1. Cu_4 adsorbed on F-covered α-cristobalite SiO₂(101) (4.9 F/nm²), lowest form found, unreacted with the surface: PBEsol (remark: the same calculation in r2SCAN+rVV10 missed its lab check) binding energy per atom against isolated adatoms (positive if bound) 1.81 eV, energy to detach one atom as an isolated adatom 2.83 eV, energy per atom relative to the bulk metal 2.18 eV, binding energy per atom against free atoms (positive if bound) 1.89 eV, energy to split into adsorbed clusters of 2 and 2 atoms 1.87 eV
2. Ta_5 on clean Si(100)-p(2×2) with buckled dimers, lowest form found, unreacted with the surface: PBEsol (remark: the same calculation in r2SCAN+rVV10 missed its lab check; may include a change of the surface itself; an atom lies within the surface; a larger cell may hold a lower, longer shape; rests on an intact structure that is metastable against reacting with the surface) binding energy per atom against isolated adatoms (positive if bound) 0.30 eV, energy to detach one atom as an isolated adatom 0.09 eV
3. Nb_5 on clean TiN(100), lowest form found, unreacted with the surface: RPBE (remark: the same calculation in r2SCAN+rVV10 missed its lab check) binding energy per atom against isolated adatoms (positive if bound) 1.97 eV, energy to detach one atom as an isolated adatom 1.71 eV, energy per atom relative to the bulk metal 1.58 eV, binding energy per atom against free atoms (positive if bound) 4.81 eV, energy to split into adsorbed clusters of 3 and 2 atoms 2.61 eV